First-principles data

Task: estimate the r²SCAN result for the hydrogen–platinum complex (H<sub>i</sub>–Pt<sub>Si</sub>) in Si (charge 0, Cs symmetry, local vibrational mode: the highest of 3, mainly a stretch of Pt-H).
Answer: harmonic wavenumber 1990 cm-1, harmonic wavenumber (64-site cell, one k-point) 1988 cm-1 and harmonic wavenumber (D in place of the defect's H) 1411 cm-1

Task: estimate the rev-vdW-DF2 result for the band of the Si-O stretch of OH bonded to Si (mixed with the motion of the slab's own bonds; the lower in wavenumber of 2 such; one mode per cell) at the reacting site after the step O-H* + SiPh(OMe)3 → O-SiPh(OMe)2* + MeOH on hydroxylated α-cristobalite SiO<sub>2</sub>(101) (single silanols, 4.9 OH/nm²) (1.6 nm² cell) (remark: such values missed their lab check in r2SCAN+rVV10; the product may have lower forms).
Answer: harmonic wavenumber 923 cm-1